DFT results

Au₂SbF₈ (C2/m), 121Sb Mössbauer parameters by r2SCAN+rVV10 -> isomer shift against InSb (Sb) 9.57 mm/s, quadrupole coupling (Sb) -9.83 mm/s, field gradient Vzz (Sb) 22.4 ×10²¹ V/m², field gradient's asymmetry (Sb) 0.08
In₂Pd₃Sb₂ (P2₁/c), 121Sb Mössbauer parameters by r²SCAN -> isomer shift against InSb (Sb) -0.65 mm/s, quadrupole coupling (Sb) -9.08 mm/s, field gradient Vzz (Sb) 20.7 ×10²¹ V/m², field gradient's asymmetry (Sb) 0.12
CaNiSb (I41md), 121Sb Mössbauer spectrum by r²SCAN -> isomer shift against InSb (Sb) 1.81 mm/s, quadrupole coupling (Sb) -2.85 mm/s, field gradient Vzz (Sb) 6.50 ×10²¹ V/m², field gradient's asymmetry (Sb) 0.03
NiBa₂Sb₂ (Ibam), 121Sb Mössbauer parameters by r2SCAN+rVV10 -> isomer shift against InSb (Sb) 1.07 mm/s, quadrupole coupling (Sb) 3.30 mm/s, field gradient Vzz (Sb) -7.53 ×10²¹ V/m², field gradient's asymmetry (Sb) 0.09
Co3Sn5Sb (P2/m), 121Sb Mössbauer spectrum by r²SCAN -> isomer shift against InSb (Sb) -0.47 mm/s, quadrupole coupling (Sb) -15.70 mm/s, field gradient Vzz (Sb) 35.8 ×10²¹ V/m², field gradient's asymmetry (Sb) 0.78
Eu₂Ba₂Sb₂O (I4/mmm), 121Sb Mössbauer parameters by r2SCAN+rVV10 -> isomer shift against InSb (Sb) 1.50 mm/s, quadrupole coupling (Sb) 0.32 mm/s, field gradient Vzz (Sb) -0.74 ×10²¹ V/m², field gradient's asymmetry (Sb) 0.00
In₂Au₇MnSb₂ (I4/mmm), 121Sb Mössbauer parameters by r²SCAN -> isomer shift against InSb (Sb) -2.39 mm/s, quadrupole coupling (Sb) 1.45 mm/s, field gradient Vzz (Sb) -3.31 ×10²¹ V/m², field gradient's asymmetry (Sb) 0.12
MnLi₃SbO₆ (C2), 121Sb Mössbauer parameters by r²SCAN -> isomer shift against InSb (Sb) 7.64 mm/s, quadrupole coupling (Sb) -2.25 mm/s, field gradient Vzz (Sb) 5.13 ×10²¹ V/m², field gradient's asymmetry (Sb) 0.04
SbOSe (C2), 121Sb Mössbauer parameters by r2SCAN+rVV10 -> isomer shift against InSb (Sb) -5.07 mm/s, quadrupole coupling (Sb) 13.22 mm/s, field gradient Vzz (Sb) -30.1 ×10²¹ V/m², field gradient's asymmetry (Sb) 0.15
Y₂CSb (P6₃/mmc), 121Sb Mössbauer parameters by r²SCAN -> isomer shift against InSb (Sb) -0.36 mm/s, quadrupole coupling (Sb) 14.25 mm/s, field gradient Vzz (Sb) -32.5 ×10²¹ V/m², field gradient's asymmetry (Sb) 0.00
SbTeAt (P3m1), 121Sb Mössbauer parameters by r2SCAN+rVV10 -> isomer shift against InSb (Sb) -6.86 mm/s, quadrupole coupling (Sb) -0.34 mm/s, field gradient Vzz (Sb) 0.77 ×10²¹ V/m², field gradient's asymmetry (Sb) 0.00
Nb₄SbS₈ (P6₃/mmc), 121Sb Mössbauer parameters by r²SCAN -> isomer shift against InSb (Sb) -8.06 mm/s, quadrupole coupling (Sb) -2.68 mm/s, field gradient Vzz (Sb) 6.10 ×10²¹ V/m², field gradient's asymmetry (Sb) 0.00
Na2SbAsTe4 (P2/m), 121Sb Mössbauer spectrum by r2SCAN+rVV10 -> isomer shift against InSb (Sb) -7.19 mm/s, quadrupole coupling (Sb) -0.86 mm/s, field gradient Vzz (Sb) 1.95 ×10²¹ V/m², field gradient's asymmetry (Sb) 0.53
Pt₂SrSb₂ (I4/mmm), 121Sb Mössbauer parameters by r²SCAN -> isomer shift against InSb (Sb) 0.57 mm/s, quadrupole coupling (Sb) -6.25 mm/s, field gradient Vzz (Sb) 14.3 ×10²¹ V/m², field gradient's asymmetry (Sb) 0.00
ordered GaSb₀.₂₅As₀.₇₅ (P4̄3m), 121Sb Mössbauer parameters by r2SCAN+rVV10 -> isomer shift against InSb (Sb) 1.13 mm/s, quadrupole coupling (Sb) 0.00 mm/s
Sn₂AuSb (R3m), 121Sb Mössbauer parameters by r2SCAN+rVV10 -> isomer shift against InSb (Sb) -2.06 mm/s, quadrupole coupling (Sb) -5.33 mm/s, field gradient Vzz (Sb) 12.2 ×10²¹ V/m², field gradient's asymmetry (Sb) 0.00
AgSbH2Cl8 (C2/m), 121Sb Mössbauer spectrum by r2SCAN+rVV10 -> isomer shift against InSb (Sb) 4.41 mm/s, quadrupole coupling (Sb) 1.86 mm/s, field gradient Vzz (Sb) -4.24 ×10²¹ V/m², field gradient's asymmetry (Sb) 0.17
Bi₅Sc₆Sb (C2/m), 121Sb Mössbauer parameters by r2SCAN+rVV10 -> isomer shift against InSb (Sb) 1.37 mm/s, quadrupole coupling (Sb) -0.14 mm/s
MgCaK₂Sb₂ (P4̄m2), 121Sb Mössbauer parameters by r2SCAN+rVV10 -> isomer shift against InSb (Sb) 1.15 mm/s, quadrupole coupling (Sb) 7.84 mm/s, field gradient Vzz (Sb) -17.9 ×10²¹ V/m², field gradient's asymmetry (Sb) 0.64
A15 Ti₃Sb, 121Sb Mössbauer parameters by r²SCAN -> isomer shift against InSb (Sb) 2.96 mm/s, quadrupole coupling (Sb) 0.00 mm/s
Rh₃Sb (Pm3̄m), 121Sb Mössbauer parameters by r²SCAN -> isomer shift against InSb (Sb) 1.74 mm/s, quadrupole coupling (Sb) 0.00 mm/s
Am₃Mg₂Sb₃O₁₄ (R3̄m), 121Sb Mössbauer parameters by r²SCAN -> isomer shift against InSb (Sb) 8.00 mm/s, quadrupole coupling (Sb) 6.56 mm/s, field gradient Vzz (Sb) -15.0 ×10²¹ V/m², field gradient's asymmetry (Sb) 0.21
Ba₄SbI₃ (P2/c), 121Sb Mössbauer parameters by r2SCAN+rVV10 -> isomer shift against InSb (Sb) 1.10 mm/s, quadrupole coupling (Sb) 0.88 mm/s, field gradient Vzz (Sb) -2.01 ×10²¹ V/m², field gradient's asymmetry (Sb) 0.49
Ba₆Sb₂N (Cmce), 121Sb Mössbauer parameters by r2SCAN+rVV10 -> isomer shift against InSb (Sb) 1.12 mm/s, quadrupole coupling (Sb) -2.70 mm/s, field gradient Vzz (Sb) 6.17 ×10²¹ V/m², field gradient's asymmetry (Sb) 0.63
stibivanite (VSb₂O₅) (C2/c), 121Sb Mössbauer parameters by r²SCAN -> isomer shift against InSb (Sb) -3.85 mm/s, quadrupole coupling (Sb) 16.32 mm/s, field gradient Vzz (Sb) -37.2 ×10²¹ V/m², field gradient's asymmetry (Sb) 0.25
La2InSb (Cmcm), 121Sb Mössbauer spectrum by r2SCAN+rVV10 -> isomer shift against InSb (Sb) 1.08 mm/s, quadrupole coupling (Sb) 1.68 mm/s, field gradient Vzz (Sb) -3.84 ×10²¹ V/m², field gradient's asymmetry (Sb) 0.10
HoTl₃Sb₂Se₆ (C2/m), 121Sb Mössbauer parameters by r2SCAN+rVV10 -> isomer shift against InSb (Sb) -7.86 mm/s, quadrupole coupling (Sb) 0.77 mm/s, field gradient Vzz (Sb) -1.75 ×10²¹ V/m², field gradient's asymmetry (Sb) 0.07
rock salt lanthanum antimonide (Fm3̄m), 121Sb Mössbauer parameters by r2SCAN+rVV10 -> isomer shift against InSb (Sb) 1.05 mm/s, quadrupole coupling (Sb) 0.00 mm/s
PdCaSb (Pnma), 121Sb Mössbauer parameters by r²SCAN -> isomer shift against InSb (Sb) 1.41 mm/s, quadrupole coupling (Sb) -4.90 mm/s, field gradient Vzz (Sb) 11.2 ×10²¹ V/m², field gradient's asymmetry (Sb) 0.15
Bi₂Y₆SbSe₃ (C2/m), 121Sb Mössbauer parameters by r2SCAN+rVV10 -> isomer shift against InSb (Sb) 1.69 mm/s, quadrupole coupling (Sb) -1.13 mm/s, field gradient Vzz (Sb) 2.57 ×10²¹ V/m², field gradient's asymmetry (Sb) 0.06
Zn₂CaSb₂ (P3̄m1), 121Sb Mössbauer parameters by r2SCAN+rVV10 -> isomer shift against InSb (Sb) 1.42 mm/s, quadrupole coupling (Sb) 1.22 mm/s, field gradient Vzz (Sb) -2.79 ×10²¹ V/m², field gradient's asymmetry (Sb) 0.00
half-Heusler MgNiSb (F-43m), 121Sb Mössbauer spectrum by r²SCAN -> isomer shift against InSb (Sb) 1.85 mm/s, quadrupole coupling (Sb) 0.00 mm/s